Simulation summary

Within DFT (r2SCAN), the 99Ru Mössbauer spectrum of LuRuGa2 (P21/m) is found to have a Ru IS vs. Ru metal of -0.34 mm/s, a Ru Mössbauer quadrupole coupling constant e²qQ of -0.36 mm/s, a V_zz at the Ru nucleus of -4.64 ×10²¹ V/m² and an EFG asymmetry parameter η at the Ru site of 0.23.
FePd5Ag2 (I4/mmm) was studied in DFT (r2SCAN), where its mean Bader basin volume V_Bader of Fe equals 10.8 Å3, its mean Bader basin volume V_Bader of Pd equals 15.9 Å3 and its mean Bader basin volume V_Bader of Ag equals 15.7 Å3.
Pu2 Rb3 Se6 Tl1 (C2/m) was studied in r2SCAN+rVV10, where its on-site magnetic moment m_Pu equals 4.27 μB.
Within DFT (r2SCAN), Pd5Pt4Si4 (I4/m) is found to have a second-order elastic constant C16 of 8.1 GPa.
GdNiBi (F-43m) was studied in hybrid DFT (HSE06), where its calculated electronic band gap equals 0.36 eV.
Within r2SCAN+rVV10, C20H12Cd3N14S6 (P-1) is found to have an effective hole mass for density of states calculations of 11 m₀, an effective DOS N_v (T = 300 K) of 8.6e+20 cm⁻³ and a splitting of the top two valence bands of 0.01 eV.
Within r2SCAN+rVV10, CsHgAsCl6 (P312) is found to have a calculated direct gap E_g^dir of 3.29 eV and a calculated band gap with SOC of 3.10 eV.
Within r2SCAN+SOC, B2 K1 O6 Ta1 (Pmn21) is found to have a SOC-induced valence-band spin splitting of 0.00 meV, a k-linear spin-splitting coefficient of the valence band of 0.06 eV Å, a spin splitting Δ_CB of 41 meV and a conduction-band spin-splitting coefficient α of 0.29 eV Å.
Within DFT (r2SCAN), Co2 Hf1 Ir2 Ta1 Zn2 (P-4m2) is found to have a plasma energy ħω_p of 3.69 eV, a root-mean-square Fermi velocity of 5.34 ×10⁵ m/s, a resistivity–mean free path product (ρλ) of 20.4 ×10⁻¹⁶ Ω m², a ħω_p,min of 3.66 eV, an ω_p,max of 3.75 eV and a resistivity–mean free path product along the best axis of 20.3 ×10⁻¹⁶ Ω m².
Within r2SCAN+rVV10, NaLiPbCl4 (Imma) is found to have a first-neighbor distance r(Li–Cl) of 2.40 Å, a first-neighbor distance r(Na–Cl) of 2.79 Å and a first-neighbor distance r(Pb–Cl) of 2.86 Å.
Within hybrid DFT (HSE06), InHfF5 (P21/c) is found to have a calculated direct gap E_g^dir of 4.16 eV, a calculated band gap with SOC of 4.08 eV and a calculated lowest direct bandgap including spin-orbit interaction of 4.14 eV.
Ga3 Pd2 Rh3 (Immm) was studied in DFT (r2SCAN), where its V_zz at the Pd nucleus equals 3.58 ×10²¹ V/m², its EFG asymmetry parameter η at the Pd site equals 0.59, its magnitude of C_Q(Pd) equals 57.2 MHz and its highest Pd NQR frequency equals 16.2 MHz.